DFT results

* FrAsH (space group C2/m, monoclinic), (010) facet, 11.5 Å thick film: HSEsol (remark: doubtful: it includes the strain energy of another functional's geometry) surface energy per unit area 0.3 J m⁻²
* AlGaP$_2$Te$_4$Se$_4$ (space group P1, triclinic): HSE06 hybrid DFT calculated band gap 1.5 eV
* Ru$_2$FeAl (space group R-3m, rhombohedral), Co on the Fe site, 1 out of 8: MACE-MPA-0 (machine-learned potential) energy of substitution 0.6 eV
* Ru5Rh (space group C2/m), (100) surface, 12.3 Å film: r2SCAN meta-GGA surface energy per unit area 3.3 J m⁻²
* Ga$_2$AlSb$_3$ (space group Cmc2$_1$, orthorhombic), (100) facet, 6.5 Å thick film: r2SCAN meta-GGA VBM depth below vacuum 5.2 eV
* Ni2GeO4 (space group I41/amd), Pt substituting for Ni, 1 in 8: HSE06 hybrid DFT (remark: doubtful: it includes the strain energy of another functional's geometry) energy of substitution 4.8 eV
* CaAg2S2 (space group P-3m1), (11-20) surface, 8.3 Å film: HISS calculated band gap 2.4 eV
* CaPdAuAg (space group I-4m2, tetragonal), Cd on the Au site, 1 out of 8: HSE06 hybrid DFT DOS within ~0.4 eV of E$_F$ 0.240 states/eV per atom
* Sr$_3$TaGa$_2$O$_9$ (space group P-3m1, trigonal), Ge on the Ga site, 1 out of 4: vdW-DF3-opt1 (remark: doubtful: it includes the strain energy of another functional's geometry) energy of substitution -1.4 eV
* Mg3Cd3Hg9P2Te13 (space group P1), far pair: HSE06 hybrid DFT (remark: doubtful: it includes the strain energy of another functional's geometry) E$_{int}$ of the pair (< 0 for attraction) -0.245 eV
* SrZn2F6 (space group P-31m): r2SCAN+D3(BJ)-ATM ΔE$_f$ -3.1 eV/atom
* CuAsO$_4$ (space group I-4, tetragonal), neutral H interstitial defect, 24-site supercell, all Δμ = 0 relative to the elemental phases: r2SCAN meta-GGA E$_{form}$ -1.6 eV